Computed values

With HSE06, we obtain for Ga<sub>4</sub>NP<sub>2</sub>As [Cm, No. 8] a computed band-gap energy of 0.46 eV.

Calculations on Sr2GdO4 [Pbam] with HSE06 (remark: doubtful) yield a computed band-gap energy of 0.44 eV.